DFT results

LaScC2 [C2/m] by r²SCAN+rVV10 => E_form -0.4 eV/atom